Calculated properties

formula  symmetry  system  functional  remark  result
Ca₂HgNSb  P4/mmm, tetragonal  -  HSE  -  incompressibility 65 GPa
BeHg4SSe4  R3m  -  PET-OMat-S (machine-learned potential)  -  lowest zone-center optical phonon frequency (negative if imaginary) 18.03 1/cm
CdTe₂Zn  P3m1, trigonal  -  optPBE-vdW  -  formation energy per atom -0.4 eV/atom
In3Te4  R-3m  +1% biaxial strain in the (0001) plane  rVV10  -  computed band gap Eg 0.0 eV
ZnZrO3  R-3  -  rigid-ion Morse (force field)  -  lowest zone-center optical phonon frequency (negative if imaginary) 129.5 1/cm
CaSn2S3  I4/mmm  -  HSE  -  computed band gap Eg 0.6 eV
Al₂InNP₂  P3m1, trigonal  -  PET-OMAD-S (machine-learned potential)  -  Voigt–Reuss–Hill shear modulus 42.06 GPa; VRH Young's modulus 109.7 GPa; elastic stiffness c11 159.6 GPa; elastic stiffness c12 61.43 GPa; elastic stiffness c13 54.26 GPa; elastic stiffness c33 179.8 GPa
HOSeY  P2₁/m, monoclinic  under biaxial strain of -4.5% in the (001) plane  GGA-PBEsol  without LO-TO splitting  ω_max(Γ) 3454 1/cm